Computed values

We ran r2SCAN meta-GGA on the Tl2Hf7N6 (0001) surface (R-3m, rhombohedral) and found that its surface energy is 0.19 J/m2.
When the (11-20) surface of InGa15As16 (P3m1) is calculated with r2SCAN meta-GGA, the surface energy is 0.63 J/m2.
When the YAu3 (010) surface (Cmcm, orthorhombic) is calculated with r2SCAN meta-GGA, the surface energy is 1.04 J/m2.
When the Y23Fe8SbO48 (010) surface (P1, triclinic) is calculated with r2SCAN+U, the surface energy is 0.89 J/m2.
We ran r2SCAN+rVV10 on the Sr3ScAlN4 (001) surface (Pnna, orthorhombic) and found that its surface energy is 0.99 J/m2.
We ran r2SCAN meta-GGA on the WSi (110) surface (P213, cubic) and found that its surface energy is 2.34 J/m2.
We ran r2SCAN meta-GGA on the TaNi7P2 (001) surface (I4/mmm, tetragonal) (alternative slab cut, spin polarization off) and found that its surface energy is 1.69 J/m2.
We ran r2SCAN meta-GGA on the CsAg7Bi8F32 (101) surface (I4/mmm, tetragonal) and found that its surface energy is 0.30 J/m2.
When the luzonite-type In3GaAs4 (331) surface (P-43m, cubic) is calculated with r2SCAN+rVV10 (remark: may be polar), the surface energy is 0.87 J/m2.
When the CuTiRuO6 (100) surface (Cmmm, orthorhombic) is calculated with r2SCAN meta-GGA, the surface energy is 0.80 J/m2.
We ran r2SCAN+rVV10 on the Cd5SeS4 (11-20) surface (R3m, rhombohedral) and found that its surface energy is 0.55 J/m2.
We ran r2SCAN+rVV10 on the Li2CdSiTe4 (110) surface (Pmn21, orthorhombic) and found that its surface energy is 0.29 J/m2.
When the AcSBr (010) surface (Pbca, orthorhombic) is calculated with r2SCAN+rVV10, the surface energy is 0.42 J/m2.
We ran r2SCAN meta-GGA on the WPt3 (010) surface (Pmmn, orthorhombic) and found that its surface energy is 2.06 J/m2.
When the Mn5GeB2 (105) surface (I4/mcm, tetragonal) is calculated with r2SCAN meta-GGA, the surface energy is 1.91 J/m2.
We ran r2SCAN meta-GGA on the Hf2Sn (10-10) surface (P63/mmc, hexagonal) and found that its surface energy is 1.68 J/m2.
When the LiCu3TiS4 (111) surface (P-43m, cubic) is calculated with r2SCAN meta-GGA (remark: may be polar), the surface energy is 0.60 J/m2.
When the Mg9Zn3GeSe13 (13-44) surface (R3, rhombohedral) is calculated with r2SCAN meta-GGA, the surface energy is 0.44 J/m2.
We ran r2SCAN meta-GGA on the Hf2Zr5B4N4 (10-11) surface (R3m, rhombohedral) and found that its surface energy is 2.57 J/m2.
We ran r2SCAN meta-GGA on the LiAl2TaO6 (2-1-13) surface (R3, rhombohedral) and found that its surface energy is 1.67 J/m2.
When the LiCaLu31O46 (1-11) surface (P1, triclinic) is calculated with r2SCAN meta-GGA (remark: may be polar), the surface energy is 1.12 J/m2.
When the Ag8Al6RhHfF32 (-121) surface (P-1, triclinic) is calculated with r2SCAN meta-GGA (remark: may be polar), the surface energy is 0.54 J/m2.
When the TiTa2 (310) surface (P42/mnm, tetragonal) is calculated with r2SCAN meta-GGA, the surface energy is 2.45 J/m2.
When the BeSnO3 (11-26) surface (R-3c, rhombohedral) is calculated with r2SCAN meta-GGA, the surface energy is 1.62 J/m2.
When the (100) surface of V4Mn3Fe (Im-3m) is calculated with r2SCAN meta-GGA, the surface energy is 2.33 J/m2.
We ran r2SCAN meta-GGA on the Pd16B3 (111) surface (C2/c, monoclinic) and found that its surface energy is 1.62 J/m2.
When the CaB2C2 (102) surface (P4/mbm, tetragonal) is calculated with r2SCAN meta-GGA, the surface energy is 1.54 J/m2.
We ran r2SCAN meta-GGA on the YHf2Au7 (001) surface (P4/nmm, tetragonal) and found that its surface energy is 1.09 J/m2.
When the Ag5Al6O12 (21-30) surface (P-62m, hexagonal) is calculated with r2SCAN meta-GGA, the surface energy is 1.19 J/m2.
When the NiGeO2 (110) surface (P1, triclinic) is calculated with r2SCAN+U (remark: may be polar), the surface energy is 0.65 J/m2.
We ran r2SCAN meta-GGA on the beta-PbO2 (110) surface (P42/mnm, tetragonal) and found that its surface energy is 0.81 J/m2.
We ran r2SCAN meta-GGA on the Cu5Si (001) surface (C2/m, monoclinic) and found that its surface energy is 0.95 J/m2.